Computed values

| formula | symmetry | system | experiment | method | result |
|---|---|---|---|---|---|
| monoclinic CClLu | C2/m | - | - | r²SCAN+rVV10 | density ρ 6.71 g/cm^3; energy relative to competing phases 91 meV/atom; atomization energy per atom 6.01 eV per atom; total DOS at the Fermi energy 0.21 per eV per atom |
| monoclinic B2MnO4 | C2/c | - | - | r²SCAN+U | net magnetization 0.00 Bohr magnetons per atom |
| orthorhombic cesium tin tribromide | - | - | - | HSE06 | calculated direct gap E_g^dir 1.19 eV; calculated band gap with SOC 0.87 eV |
| trigonal CClN3Sr3 | P3m1 | - | - | HSE06 | calculated bandgap 2.06 eV |
| tetragonal BaFFeO2 | P4/mmm | - | - | PBE | enthalpy of formation -2.26 eV per atom |
| monoclinic I5InLa4 | C2/m | species: In, start: crystal | - | optB86b-vdW | mass of indium liberated in step 1 relative to initial sample mass 8.8 % |
| trigonal BaMg2N2 | P-3m1 | - | - | r²SCAN | density ρ 4.52 g/cm^3; atomization energy per atom 3.75 eV per atom |
| trigonal ordered KTe0.5Se1.5 | P-3 | - | - | r²SCAN+rVV10 | net magnetization 0.00 Bohr magnetons per atom |
| monoclinic CoO6SrTe2 | P21/c | - | - | r²SCAN+U | density ρ 5.69 g/cm^3 |
| CsYMnSe3 | Cmcm | - | - | r²SCAN+rVV10 | volume 30.2 Å^3/atom |
| monoclinic lithium nickelate (LiNiO2) | C2/c | - | LiNiO2 (R-3m): density 4.8 g/cm³ | r²SCAN | density ρ 4.84 g/cm^3; energy relative to competing phases 11 meV/atom; atomization energy per atom 4.52 eV per atom |
| Cs9Mn5F24 | P4/mmm | - | - | r²SCAN+U | enthalpy of formation -2.98 eV per atom |
| monoclinic BiBr6CsPb | P21/m | - | - | r²SCAN+rVV10 | density ρ 5.31 g/cm^3; energy relative to competing phases 48 meV/atom; atomization energy per atom 2.87 eV per atom |
| tetragonal HgNp | P4/mmm | - | - | PBE | volume 23.9 Å^3/atom |
| orthorhombic Na3NiO4 | Pmn21 | - | - | r²SCAN | density ρ 2.67 g/cm^3; atomization energy per atom 3.54 eV per atom |
| LaCeTeF4 | P63mc | - | - | r²SCAN+U | volume 17.9 Å^3/atom |
| monoclinic Hf3Mg2N6Sr | C2/m | - | - | r²SCAN | net magnetization 0.00 Bohr magnetons per atom |
| cubic CuLiSe | F-43m | - | - | r²SCAN | volume 16.3 Å^3/atom |
| MnF3 | P312 | - | - | HSE06 | Heyd–Scuseria–Ernzerhof (HSE06) energy gap E_g 1.70 eV |
| hexagonal As4BaSn4Sr | P-6m2 | NM calculation | - | r²SCAN | density ρ 5.75 g/cm^3; atomization energy per atom 3.44 eV per atom; total DOS at the Fermi energy 0.02 per eV per atom |
| cubic Br6HgRa2 | Fm-3m | - | - | HSE06 | calculated bandgap 2.70 eV |
| trigonal CF2Sc2 | P-3m1 | - | - | r²SCAN+rVV10 | enthalpy of formation -2.73 eV per atom |
| tetragonal Os3Si3SrY | P4/nmm | - | - | r²SCAN | volume 18.8 Å^3/atom |
| Cr3Si-type PtTi3 | - | - | - | PBE | density ρ 8.76 g/cm^3; energy relative to competing phases -121 meV/atom; atomization energy per atom 6.00 eV per atom; total DOS at the Fermi energy 1.30 per eV per atom |
| hexagonal MoOs3 | P63/mmc | - | - | r²SCAN | net magnetization 0.00 Bohr magnetons per atom |
| orthorhombic sodium thioantimonate (Na3SbS4) | Cmc21 | - | - | PBE | density ρ 2.75 g/cm^3; energy relative to competing phases 5 meV/atom; atomization energy per atom 3.05 eV per atom |
| LiNb(AsO4)2 | C2/m | - | - | r²SCAN+rVV10 | volume 12.4 Å^3/atom |
| orthorhombic antimony selenobromide (SbSeBr) | Pnma | - | - | r²SCAN+D4 | enthalpy of formation -0.49 eV per atom |
| tetragonal CoGaN2 | I-42d | - | - | r²SCAN | enthalpy of formation -0.09 eV per atom |
| NaCdPb2 | I4/mmm | - | - | LDA | enthalpy of formation -0.10 eV per atom |
| RbIF4 | I4/mcm | - | - | DD-r²SCANH with spin-orbit coupling | offset of the lowest direct gap above the band gap computed with DD-r²SCANH 0.04 eV |
| rhombohedral GdLaNa2Te4 | R-3m | - | - | r²SCAN+rVV10 | volume 32.9 Å^3/atom |